With LDA, we obtain for perovskite SrTiO3 with 1 Zn for Ti and 2 Ta for Ti in 4 formula units (lowest arrangement found, stress-free, space group P-1, pseudocubic axes a ≤ b ≤ c) (remark: the same calculation in PBEsol on the r2SCAN+rVV10 structure missed its lab check) an ε∞ along a of 5.18, an ε∞ along b of 5.17 and a high-frequency relative permittivity parallel to the c axis of 5.19.

With harmonic transition-state theory on rev-vdW-DF2, we obtain for the reaction CH2CHC(O)CHC* + O* → CHCHC(O)CHC* + OH* on the Ru(0001) surface (remark: this method missed its lab check on barriers) a common logarithm of the rate constant of the forward reaction in s⁻¹ per site, at 200 °C and unit coverages of -3.4, a common logarithm of the rate constant of the forward reaction in s⁻¹ per site, at 300 °C and unit coverages of -0.5, a common logarithm of the rate constant of the forward reaction in s⁻¹ per site, at 400 °C and unit coverages of 1.5 and a log10 of the site-normalized backward rate constant in s⁻¹ at unit coverages, 300 °C of 3.2.

With ωB97X-D3(BJ), we obtain for gaseous GaHMe2⁻ (doublet, anion of: hydridodimethylgallium) (remark: the ion is at best metastable) a distance from central Ga to ligand H of 1.630 Å, a distance from central Ga to ligand C of 2.039 Å, a θ_C-Ga-C of 110 deg and an angle between the Ga–C and Ga–H bonds of 111 deg.

Calculations on SiCl3/Cu(111), clean surface (undissociated, 1.14 molecules/nm²) with r²SCAN+rVV10 yield a net Bader charge of the adsorbate of -0.23 e, an adsorbate-induced work-function shift, Δφ of 0.22 eV and an adsorbate spin magnetic moment from Hirshfeld partitioning (absolute value) of 0.00 μB.

With HSE06 + Boltzmann transport with a constant mean free path, we obtain for LuRh4B4 (P42/nmc) (r2SCAN structure) (remark: the same calculation in r2SCAN missed its lab check) a 295 K Hall concentration (unsigned, from the mean Hall coefficient) of 4.39 ×10²² cm⁻³ and a μH(295 K) per nm of mean free path of 1.01 cm²/Vs.

Calculations on N migration by the vacancy mechanism in monoclinic ZrO2 (P21/c) (path: the lowest for long-range travel within one plane, on O's site, paired with a vacancy of O, charge +1) with r2SCAN (remark: a rival form or path lies close; not checked against measurements) yield a lowest eigenvalue of the saddle-point elastic dipole tensor relative to the orientation-averaged ground state (positive for lattice expansion) of -7.2 eV, an intermediate principal value of the saddle-point elastic dipole tensor relative to the orientation-averaged ground state (positive = expansive) of -0.3 eV and a largest eigenvalue of ΔPij = Pij(saddle) − ⟨Pij(ground state)⟩ averaged over orientations (positive for lattice expansion) of 1.5 eV.

Calculations on an isolated system of one neutral niobium atom and one neutral ruthenium atom (putative electronic ground state) with scalar-relativistic r²SCAN yield a highest occupied molecular orbital energy at a separation of 1.3 Å of -3.30 eV, a highest occupied molecular orbital energy at a separation of 1.4 Å of -3.18 eV, a highest occupied molecular orbital energy at a separation of 1.5 Å of -3.07 eV, a highest occupied molecular orbital energy at a separation of 1.6 Å of -2.86 eV, a highest occupied molecular orbital energy at a separation of 1.8 Å of -3.24 eV and a highest occupied molecular orbital energy at a separation of 2 Å of -3.47 eV.

With r²SCAN on r²SCAN+rVV10 geometries, we obtain for θ-TaN(0001), with a full layer of NH in the places of the next N (remark: an idealized termination) an E_vac − EF of 2.96 eV.

With RPBE on r²SCAN+rVV10 geometries, we obtain for a shorted capacitor of polar (Pca21) Hf0.5Zr0.5O2 (111) between Ru(0001) electrodes (6 cation planes thick, ordered alloy, hcp Ru strained to fit the film, abrupt single-domain model, polarization counted from cubic fluorite, with Si in place of all the outermost cations at its top interface, polarized toward the top interface) (remark: the same calculation in HSE06 missed its lab check; the film became distorted at an interface) a Schottky barrier for electrons ΦBn (P away from the contact) of 1.66 eV, an n-type SBH (polarization into the interface) of 2.10 eV, a φBp at the interface where P points from the electrode into the film of 2.36 eV and a hole barrier Φh at the interface with positive bound polarization charge of 1.92 eV.

Calculations on a missing Ga atom (v_Ga) in wurtzite GaN (charge -1, spin 1, about Cs symmetry, nucleus: N with 3 Ga at 1.92 to 1.93 Å, with the most spin, mean of 2 alike) with PBEsol on HSE06 geometries yield an isotropic hyperfine parameter A_iso of ¹⁴N of 12.1 MHz, a ¹⁴N anisotropic hyperfine constant b (A∥ = a + 2b) of 14.4 MHz, a quadrupolar coupling constant CQ for nitrogen-14 of 2.33 MHz and a Voronoi spin population of the atom of 0.638 electrons.

Calculations on the elementary step MoO2Cl2* → MoO2Cl* + Cl* on C2H5-covered Mo(110) with 3.6 preadsorbed C2H5 per nm² (1.12 nm² surface supercell) with harmonic transition-state theory on rev-vdW-DF2 (remark: this method missed its lab check on clean surfaces' barriers; no saddle, and the path may rise further; may be too fast, as any rise to the separated fragments isn't counted) yield a log10 of the reactive sticking probability at 300 °C, assuming no blocking by the layer of 0.0.

Calculations on the reaction Al(C2H5)2Br* → Al(C2H5)2* + Br* on Al/Sc-terminated Al3Sc(111) with r²SCAN+rVV10//rev-vdW-DF2 (remark: this method puts whole depositions too far uphill) yield a reaction energy with each species adsorbed separately of -0.20 eV.

Calculations on dissociative electron ionisation of an isolated HfFCl3 molecule giving neutral HfCl3, F⁺ and 2 outgoing electrons with CCSD(T)//ωB97X-D3(BJ) (remark: not checked against measurements) yield a thermochemical onset at 0 K of 24.19 eV.

With HSE06 on r²SCAN geometries, we obtain for a Ga atom (bonded to 4 O; 3.76 Å from the defect) (the lower in coupling of 2 such) at interstitial H (charge -1; as H on metal; nearest metals In at 1.9 Å, In at 2.0 Å, In at 3.2 Å, In at 3.4 Å and In at 3.5 Å) in amorphous In-Ga oxide (In:Ga = 3:1) (remark: such values missed their lab check; a learned potential made the glass; usually not the lowest form at this charge) a C_Q(⁷¹Ga) of 14.4 MHz.

With DD-PBE0 on HSE06 geometries, we obtain for a substitutional Cd atom (Cd_Si) in Si-I (charge +1, spin 3/2, about Td symmetry, nucleus: Si with 3 Si at 2.33 Å and 1 Cd at 2.58 Å, 2.58 Å from the atom with the most spin, mean of 4 alike) (remark: the isotropic part lacks core polarization) an isotropic part of the ²⁹Si hyperfine tensor of -14.3 MHz and an anisotropic ²⁹Si hyperfine constant b (A∥ = a + 2b) of -10.4 MHz.

With PBEsol, we obtain for Hf0.5Zr0.5O2, tetragonal, S.G. P42/nmc, 6.25% of cation sites occupied by Si (fully relaxed, single Hf15Zr15Si2O64 SQS) (remark: the same calculation in r2SCAN+rVV10 missed its lab check; the tetragonal cell is distorted, and is tetragonal only on average) an energy above the polar orthorhombic phase (Pca2_1) of -18.3 meV per formula unit.

With PBEsol ΔSCF on r²SCAN+rVV10 geometries, we obtain for a C atom (in C5HF6O2; bonded to H and 2 C) of reacted hexafluoroacetylacetone (enol) (split into C5HF6O2 (on Hf) and H (on O)) on amorphous HfO2 bearing 6.7 OH groups per square nanometer (coverage 0.84 × 10¹⁴ cm⁻²) (remark: not checked against measurements; one small patch, and a learned potential made the glass; other products may be lower) a C 1s XPS chemical shift with respect to gaseous hfacH (C bonded to H and 2 C) of -2.48 eV.

With r²SCAN+rVV10 on rescaled rev-vdW-DF2 geometries, we obtain for a single S-for-Nb substitution 4.1 Å under the terminating Si plane of NbSi2(10-12) (off-site relaxation of S) (remark: the same calculation in rev-vdW-DF2 missed its lab check on pure metals) a formation energy of substitutional S on the Nb site relative to H2S(g) − H2(g) and Nb(s) of 4.37 eV.

With r²SCAN+rVV10, we obtain for a slab model of the monoclinic Hf0.5Zr0.5O2 (-111) surface (P21/c, free-standing, 5 cation layers) (hafnium and zirconium occupying alternate planes, 4 HF added to each face of the 44 Å² cell) (remark: not checked against measurements; sensitive to the arrangement of H) a mean bond length of F bound to 1 cation (at the face with the higher vacuum level) of 2.06 Å, a mean Bader charge of F bound to 1 cation (at the face with the higher vacuum level) of -0.78 e, a mean cation–F bond length for 2-coordinate F on the higher-vacuum-level side of 2.19 Å, an avg. F Bader charge (bound to 2 cations, higher-E_vac face) of -0.77 e, a mean cation–F bond length for 3-coordinate F on the higher-vacuum-level side of 2.21 Å and an avg. F Bader charge (bound to 3 cations, higher-E_vac face) of -0.78 e.

With ωB97M-V//PBE0-D3(BJ), we obtain for the gas-phase reaction [Y(iBu)3]2 → 2 Y(iBu)3 (remark: not checked against measurements) a heat of dissociation at 298 K of 198.8 kJ mol⁻¹, a Gibbs energy change on reaction at 298 K and 1 bar of 136 kJ mol⁻¹, a Gibbs energy change on reaction at 500 K and 1 bar of 90 kJ mol⁻¹ and a Gibbs energy change on reaction at 700 K and 1 bar of 44 kJ mol⁻¹.

Calculations on CH3NH(a) → CH3(a) + NH(a), CoSi2(110), Co/Si termination with r²SCAN+rVV10//rev-vdW-DF2 (remark: not checked against measurements) yield a reaction energy with each species adsorbed separately of -0.33 eV.

Calculations on an O atom (bonded to 2 In and 2 Zn; 2.73 Å from the defect) at an O vacancy holding two H (charge +2; as one H on metal and a hydroxyl; the missing O was bonded to 1 In and 3 Zn; nearest metals Zn at 1.9 Å, In at 1.9 Å, Zn at 2.0 Å, Zn at 3.1 Å and Zn at 3.2 Å) in low-density a-InGaZnO4 model with ρ = 4.75 g·cm⁻³ with HSE06 on r²SCAN geometries (remark: such values missed their lab check; a learned potential made the glass) yield a NQCC C_Q for ¹⁷O of 2.53 MHz.

Calculations on N on P's site next to interstitial H in zinc-blende InP (F-43m) (in its lowest form at each charge) with HSE06 yield a formation energy change ΔE_form of the defect in charge state 0 for a -1.5% hydrostatic change in cell volume of -43 meV, a formation energy relative to the unstrained crystal at -2% biaxial strain in the (001) plane, most stable orientation, defect charge 0 of -71 meV, a change in defect formation energy at -1% strain under uniaxial stress along [110] for charge state 0, most favorable orientation of -49 meV and a change in defect formation energy at +1% strain under uniaxial stress along [110] for charge state 0, most favorable orientation of -26 meV.

With CCSD(T)//ωB97X-D3(BJ), we obtain for the gas-phase addition MoO2F2 + H2O → MoO(OH)2F2 (remark: not checked against measurements; its basis overbinds saddles with such heavy atoms, so the barrier is probably too low) a singlet TS enthalpy relative to isolated reactants (T = 298 K) of 66.4 kJ mol⁻¹.

Calculations on CF2O/Rh(211) with rev-vdW-DF2 (remark: some starts fell apart, so it may be short-lived) yield an adsorption zero-point energy difference, adsorbed minus free state of -0.01 eV, a net Bader charge of the adsorbate of -0.66 e, a work function change upon adsorption at one adsorbate per 1.07 nm² of 0.47 eV and a harmonic ν_max of the adsorbate of 1012 cm⁻¹.

With harmonic transition-state theory on optB88-vdW//rev-vdW-DF2, we obtain for *Al(CH3CH(CH2)CH3)3I → *Al(CH3CH(CH2)CH3)2I + *CH3CH(CH2)CH3 on Al3Ti(110) (Al-terminated) (remark: the same calculation in rev-vdW-DF2 missed its lab check on barriers) a log10 k_fwd (s⁻¹) at 200 °C of 2.2, a log10 k_fwd (s⁻¹) at 300 °C of 3.8, a log10 k_fwd (s⁻¹) at 400 °C of 5.0 and a log10 of the site-normalized backward rate constant in s⁻¹ at unit coverages, 300 °C of 2.4.

With r²SCAN with HSE06 band edges, we obtain for interstitial Ti (Ti_i) in periclase (MgO) (remark: a lower state may be missing; the guest may have taken a host atom's site; less sure for a partly filled d or f shell; an unsure finite-size correction; the host's gap may be too narrow) a (4+/3+) level relative to the valence band maximum of 2.07 eV and a (4+/3+) level's depth below the conduction band minimum of 4.47 eV.

With r²SCAN on HSE06 geometries, we obtain for Ga at the Si position (Ga_Si) in alpha-quartz SiO2 (P3_221, #154) (charge +1, spin 1, about C1 symmetry, nucleus: O with 2 Si at 1.59 to 1.64 Å, 2.56 Å from the atom with the most spin) (remark: HSE06, which gave the structure, may spread the hole too far; in a test radical the isotropic part was over 25% off the all-electron value) a ¹⁷O Fermi contact term of -2.21 MHz and a uniaxial hyperfine constant b of the oxygen-17 nucleus (A∥ = a + 2b) of -4.90 MHz.

With HSE06, we obtain for interstitial Ni (Ni_i) in wurtzite BeO (P6_3mc, #186) a d_min(Ni–O), q = +3 of 1.81 Å, a d_min(Ni–O), q = +2 of 1.85 Å, a d_min(Ni–O), q = +1 of 1.86 Å, a d_min(Ni–O), q = 0 of 1.76 Å and a d_min(Ni–O), q = -2 of 1.78 Å.

Calculations on a surface Ge atom (bonded to Si and Ge, and to Mo of the adsorbate; 0.5 Å below the adsorbate-free surface's top heavy atom) beside reacted MoO2Cl2 (split into ClMoO2 (on Ge and Si) and Cl (on Si)) on bare Si0.5Ge0.5(100), with buckled dimers (p(2×2)) (coverage 0.82 per nm²) with r²SCAN ΔSCF on r²SCAN+rVV10 geometries (remark: its lab check passed, but had no case like this; one random arrangement of the alloy; a 3p hole stands in for the 3d one; other products may be lower) yield a Ge 3d5/2 core ionization energy (relative to the vacuum level of the surface with no adsorbate, calibrated using one experimental peak) of 34.39 eV, a Ge 3d5/2 relative binding energy (substrate line set to zero) of 0.48 eV, a ΔBE_initial(Ge 3d5/2) vs. substrate peak of 0.56 eV and a Ge 3d5/2 XPS shift due to final-state effects, measured from the substrate's own peak of -0.08 eV.

With PBE0-D3(BJ)//ωB97X-D3(BJ), we obtain for the gas-phase ion-pair formation e⁻ + Ru(CO)4(NH3) → Ru(CO)4⁻ + NH3⁺ + e⁻ (remark: not checked against measurements) a thermochemical onset at 0 K of 9.00 eV.

Calculations on Mn on Ti's site in rock-salt TiN (Fm-3m) with RPBE (remark: not checked against measurements) yield a one third of the trace of the isotropic elastic dipole tensor, Tr(P)/3 (positive if the defect expands the lattice) of 1.2 eV.